DFT results

Compound, Space group, Theory, Mean atomic volume [Å^3/atom]
CN, P63mc, MS-PBEl, 6.4